Computed values

When ZrTiN2 (space group C2/m) (R-3m order) is calculated with LDA, the density of states within about 0.4 eV of the Fermi level is 0.364 states/eV per atom and the energy relative to the C2/m order is -3.225 meV/atom.
When ReSSe (space group P63mc) is calculated with PBE+D3(BJ), the density of states within about 0.2 eV of the Fermi level is 0.731 states/eV per atom, the shear modulus (Hill average) is 33.45 GPa, the Young's modulus (Hill average) is 83.57 GPa, the elastic constant C11 is 141.6 GPa, the elastic constant C12 is 10.08 GPa and the elastic constant C13 is 36.95 GPa.
When Mn2O8SSe (space group Amm2) is calculated with r2SCAN, the hole mass (harmonic mean over directions) is 1.253 m_e and the largest spin moment on one atom is 4.579 μB.
When ZrSiCSn (space group P3m1) is calculated with LDA, the density of states within about 0.4 eV of the Fermi level is 0.452 states/eV per atom.